Q: What does BLYP give for YLu3Si4 [Cm]?
A: The DOS within ~0.4 eV of E_F is 0.509 states/eV per atom.

Task: estimate the optB86b-vdW result for Ge_Sn (q = 0) (site 2 of 2) in Sn2GeS3Se3 [P3m1] (supercell of 36 atoms).
Answer: calculated energy gap between occupied and unoccupied states 0.189 eV

Q: What does GGA-PBEsol give for V_Te (q = 0) (site 4 of 4) in ordered PbSe0.375Te0.625 [P-4m2] (supercell of 32 atoms) (remark: doubtful)?
A: The total spin moment m_s of the cell is 0.265 Bohr magnetons and the maximum spin magnetic moment on a single atom is 0.030 Bohr magnetons.

Task: estimate the r²SCAN result for Ta2WN3 [P-6m2].
Answer: lattice parameter a 2.917 Å and unit-cell parameter c 8.610 Å